Simulation summary

InGaZnO4 (amorphous, low density, 5.24 g/cm³), O atom (neighbours Zn at 1.91 Å (which has 4 O), In at 2.10 Å (5 O), Zn at 2.10 Å (4 O), In at 2.22 Å (5 O)), quenched sample no. 4, free of defects, convolved with a 1 eV broadening function, energies calibrated on the observed peak of ZnO / LAK with a full core hole on r2SCAN geometries (remark: such values missed their lab check; a learned potential made the glass) / onset of the O K-edge absorption (where the cross-section reaches 0.25 Mb) 531.82 eV / centroid of the O K-edge absorption (over 528 to 548 eV) 538.45 eV / peak energy of the O K-edge absorption (1st of 3 peaks) 533.5 eV / peak energy of the O K-edge absorption (2nd of 3 peaks) 536.4 eV / peak energy of the O K-edge absorption (3rd of 3 peaks) 544.1 eV